First-principles data

## amorphous SiO2 surface carrying 4.1 × 10¹⁴ OH/cm², band of the bend of OH bonded to Si (mixed with the antisymmetric Si-O stretch of O bonded to two Si; the higher in wavenumber of 2 such; one mode per cell) at the reacting site before the step O-H* + O-SiH3* → (O)2SiH2* + H2 (earlier: SiH3(NiPr2) binds at O-H and loses NiPr2 as HNiPr2), 1.5 nm² supercell
rev-vdW-DF2 results
remark: such values missed their lab check in r2SCAN+rVV10; one small patch, and a learned potential made the glass
harmonic wavenumber: 1108 cm⁻¹

## decomposition of surface-bound MoO2I2 to surface-bound MoO2I and I on Mo(110) with 10.7 coadsorbed CO per nm², 1.12 nm² surface supercell
harmonic transition-state theory on rev-vdW-DF2 results
remark: this method missed its lab check on clean surfaces' barriers; the barrier may be too high, as the path starts above the reactants' lowest state; the saddle has no imaginary mode on a rigid slab; the layer rearranges into a higher form than its reference, and a lower one may exist; may be too fast, as any rise to the separated fragments isn't counted
decadic logarithm of the reactive sticking coefficient at 300 °C in the absence of blocking by the layer: -3.9

## gaseous Ga(NCO)2, name: bis(isocyanato)gallium
binary-encounter-Bethe (BEB) theory on G0W0 levels//ωB97X-D3(BJ) results
remark: not checked against measurements
electron impact energy at maximum σ_ion: 90 eV

## reaction 1/2 [CoCl2]2(g) + SiH4(g) → Co(s) + SiCl2(g) + 2 H2(g)
ωB97M-V with measured sublimation enthalpies results
remark: this method missed its lab check
ΔrH(298 K): -0.42 eV

## additional gold atom in the amorphous Mo2C matrix, inserted into the largest voids, then relaxed, average over sites
r2SCAN meta-GGA results
remark: a learned potential made the glass
Bader effective charge of Au at the easiest hop's saddle, positive for electron loss: -0.90 e
Au Bader volume in the transition state for the lowest-barrier migration hop: 19.6 Å3
magnetic moment on Au at the transition state for the lowest-energy-barrier hop: 0 Bohr magnetons
nearest-neighbour distance of Au at the saddle point of the lowest-barrier hop: 2.46 angstrom

## amorphous In-Zn-O with In:Zn = 5:1, metal atom (of those within 4 Å) whose 1s level changes most at interstitial H (charge +1)
r2SCAN ΔSCF results
remark: not checked against measurements; a learned potential made the glass; without the cell's charged background, about 0.2 eV higher per unit of positive charge; some sites include a lasting rearrangement of the glass
avg. ΔBE(In 3d) (21 In sites, vs. mean In BE of the defect-free film): 0.12 eV
min. ΔBE(In 3d) (21 In sites, vs. mean In BE of the defect-free film): -0.37 eV
highest In 3d core-level shift among 21 In sites, relative to the mean In 3d binding energy of the defect-free film: 0.40 eV
site-averaged In 3d CLS in 4-fold oxygen coordination (3 sites, site BE minus mean In BE in the defect-free film): 0.25 eV
site-averaged In 3d CLS in 5-fold oxygen coordination (11 sites, site BE minus mean In BE in the defect-free film): 0.22 eV
site-averaged In 3d CLS in 6-fold oxygen coordination (7 sites, site BE minus mean In BE in the defect-free film): -0.09 eV

## beryllium oxide BeO (P6_3mc, hexagonal), hexagonal wurtzite, shear plane (10-10), shear direction [-12-10], cell otherwise free to deform
RPBE results
true shear stress at a shear strain of 1.4%: 2.10 GPa
true shear stress at a shear strain of 3.5%: 5.22 GPa
true shear stress at a shear strain of 7%: 10.2 GPa
true shear stress at a shear strain of 10.5%: 14.7 GPa
true shear stress at a shear strain of 14%: 18.6 GPa
true shear stress at a shear strain of 17.5%: 21.7 GPa

## bare GaN(10-10), surface Ga atom (bonded to 3 N, and to O of the adsorbate; level with the adsorbate-free surface's top heavy atom; Ga-N 1.87 to 1.95 Å, Ga-adsorbate O 2.16 Å) beside intact adsorbed CO2, coverage 1.01 per nm²
r2SCAN ΔSCF on r2SCAN+rVV10 geometries results
remark: its lab check passed, but had no case like this
Ga 2p3/2 chemical shift referenced to the substrate's own Ga 2p3/2 line: 0.55 eV
initial-state term of ΔEB(Ga 2p3/2) relative to the substrate line: 0.29 eV
final-state component of the Ga 2p3/2 CLS (referenced to the substrate line): 0.26 eV

## O interstitial in 4:2:3 (In:Ga:Zn) amorphous In-Ga-Zn oxide, mean value over the sites
HSE06 + transition-state theory with r2SCAN prefactors results
remark: a learned potential made the glass; not checked against measurements; it may sooner change its charge at some sites; a lower hop is often missed
lg of the lowest-barrier migration-hop rate of the surplus oxide ion in s⁻¹, charge -2, at 100 °C: 4.5
lg of the lowest-barrier migration-hop rate of the surplus oxide ion in s⁻¹, charge -2, at 250 °C: 6.9
lg of the lowest-barrier migration-hop rate of the surplus oxide ion in s⁻¹, charge -2, at 400 °C: 8.2

## rutile GeO2 (P4_2/mnm, tetragonal), molybdenum substitutional on germanium (Mo_Ge), charge +1, spin 1/2, about D2h symmetry, nucleus: O with 2 Ge at 1.91 to 1.92 Å and 1 Mo at 1.92 Å, 1.92 Å from the atom with the most spin, mean of 2 alike
HSE06 hybrid DFT results
¹⁷O Fermi contact term: 2.71 MHz
anisotropic part b of the ¹⁷O hyperfine interaction (A∥ = a_iso + 2b): 1.30 MHz
¹⁷O quadrupole coupling constant: 4.74 MHz
electric field gradient asymmetry parameter: 0.30
site spin magnetisation (Voronoi-cell integration): -0.006 electrons
spin-up minus spin-down s occupation in the atom's PAW sphere: -0.001 electrons

## hafnium nitride HfN (Fm-3m, cubic), vacancy-mediated bismuth diffusion, substitutional on the N site, paired with a N vacancy, chemical potentials limited by the elemental phases or spontaneous vacancy formation, competing compounds neglected
PBEsol on r2SCAN geometries results
remark: the same calculation in r2SCAN missed its lab check; diffusion in real samples may be far faster
diffusion activation energy at the equilibrium vacancy concentration under Hf-rich conditions: 2.83 eV
diffusion activation energy at the equilibrium vacancy concentration under N-rich conditions: 4.73 eV

## diamond (C), substitutional sulfur (S_C), spin-1/2 defect with charge +1 in a roughly C_3v configuration
PBEsol on HSE06 geometries results
summed spin population Σρ(C): 0.67 electrons
summed spin population Σρ(S): 0.34 electrons

## amorphous InGaZnO4 of low density (5.53 g/cm³), O atom (neighbours Ga at 1.90 Å (which has 4 O), Ga at 1.95 Å (4 O), Zn at 2.09 Å (4 O), In at 2.31 Å (4 O); 2.86 Å from the defect) at an O vacancy (charge +2; the missing O was bonded to 1 In and 2 Ga; nearest metals In at 2.1 Å, Ga at 2.6 Å, Ga at 2.6 Å, In at 3.3 Å and Zn at 3.4 Å), 1 eV broadening, energy scale calibrated to ZnO's measured peak
LAK with a full core hole on r2SCAN geometries results
remark: such values missed their lab check; a learned potential made the glass
O K-edge onset energy (σ = 0.25 Mb): 532.68 eV
intensity-weighted mean energy of the O K-edge absorption (528–548 eV): 538.56 eV
O K-edge NEXAFS peak position (1st of 2): 534.0 eV
O K-edge photoabsorption peak location (no. 2 of 2): 543.0 eV

## homogeneous gas reaction SiH2Cl2 + GeH2 → GeH2ClSiH2Cl (bond insertion)
PBE0-D3(BJ)//ωB97X-D3(BJ) results
H(products) − H(reactants) at 298 K: -161.2 kJ mol⁻¹

## slab model of the monoclinic ZrO2 (-111) surface (P21/c, free-standing, 6 cation layers), with 2 H2O taken up on each face, doped with 2 N for O and 1 O vacancy per 44 Å² cell, dopants in the middle layers
one-shot HSE06 on r2SCAN+rVV10 orbitals and geometries results
remark: not checked against measurements; sensitive to the arrangement of H; the k-mesh can miss a band edge
E_vac − E_VBM at the surface with the higher E_vac: 7.15 eV
ionization potential (IP) at the face with the lower vacuum level: 6.92 eV
electron affinity referenced to the higher of the slab's two vacuum levels: 2.79 eV
electron affinity of the surface with the lower vacuum level: 2.56 eV
calculated energy gap (counting any surface states): 4.36 eV

## CH3CH2I adsorbed on Ru(0001) precovered with 1.9 (MeCp) per nm², 1.59 nm² cell
rev-vdW-DF2 results
shortest interfacial I–Ru bond, adsorbate I to surface Ru: 2.69 angstrom
length of the C–H bond in the adsorbed state: 1.10 angstrom
d_C–C of the adsorbed species: 1.50 angstrom
length of the C–I bond in the adsorbed state: 2.29 angstrom